Calculated properties

Formula; Symmetry; System; Method; Remark; Result
4H-silicon carbide; -; carbon divacancy, 4H polytype, charge -1, spin 1/2, on the quasi-cubic site of C and the quasi-cubic site of C, about C1 symmetry, nucleus: C with 4 Si at 1.87 to 1.89 Å, 4.83 Å from the atom with the most spin; PBEsol on HSE06 geometries; -; "A_iso(¹³C) 22.3 MHz; dipolar ¹³C hyperfine coupling constant T (A∥ = a_iso + 2T) 3.48 MHz; Voronoi atomic spin population ρ 0.040 electrons"
diamond (carbon); -; substitutional Cl atom, charge -2, spin 1/2, about Cs symmetry, nucleus: C with 4 C at 1.53 to 1.55 Å, 2.34 Å from the atom with the most spin, mean of 2 alike; PBEsol on HSE06 geometries; -; "A_iso(¹³C) 33.3 MHz; dipolar ¹³C hyperfine coupling constant T (A∥ = a_iso + 2T) 2.09 MHz; Voronoi atomic spin population ρ 0.026 electrons"
monoclinic HfO2; P21/c; C on O's site next to C on O's site, charge -1, spin 1/2, on the O site with 4 Hf at a mean 2.20 Å and the O site with 3 Hf at a mean 2.08 Å, about C1 symmetry, nucleus: C with 1 C at 1.47 Å and 4 Hf at 2.12 to 2.35 Å, part of the defect, 1.47 Å from the atom with the most spin; DD-PBE0 on HSE06 geometries; -; "A_iso(¹³C) -2.19 MHz; dipolar ¹³C hyperfine coupling constant T (A∥ = a_iso + 2T) 17.3 MHz; Voronoi atomic spin population ρ 0.207 electrons"
quartz (silica); P3221, No. 154; defect pair of a substitutional P impurity at the Si site and a substitutional C impurity at the Si site, charge 0, spin 1/2, about C1 symmetry, nucleus: C with 3 O at 1.35 to 1.37 Å, part of the defect and with the most spin; HSE06; this charge is never the stable one; "A_iso(¹³C) 482 MHz; dipolar ¹³C hyperfine coupling constant T (A∥ = a_iso + 2T) 71.8 MHz; Voronoi atomic spin population ρ 0.660 electrons; s-projected spin magnetization within the atom's PAW sphere 0.073 electrons; local p-channel spin population (PAW-sphere projection) 0.351 electrons"
c-silicon; -; defect pair of C at an interstitial site and a substitutional As atom, charge 0, spin 1/2, about Cs symmetry, nucleus: C with 2 Si at 1.85 to 1.86 Å and 1 As at 1.90 Å, part of the defect and with the most spin; DD-PBE0 on HSE06 geometries; sensitive to the k-mesh; "A_iso(¹³C) 56.5 MHz; dipolar ¹³C hyperfine coupling constant T (A∥ = a_iso + 2T) 49.3 MHz; Voronoi atomic spin population ρ 0.553 electrons"
α-alumina; -; defect pair of a substitutional N impurity at the O site and a substitutional C impurity at the O site, charge 0, spin 1/2, about C1 symmetry, nucleus: C with 1 N at 1.54 Å and 3 Al at 1.94 to 2.04 Å, part of the defect and with the most spin; DD-PBE0 on HSE06 geometries; -; "A_iso(¹³C) 52.4 MHz; dipolar ¹³C hyperfine coupling constant T (A∥ = a_iso + 2T) 62.1 MHz; Voronoi atomic spin population ρ 0.635 electrons"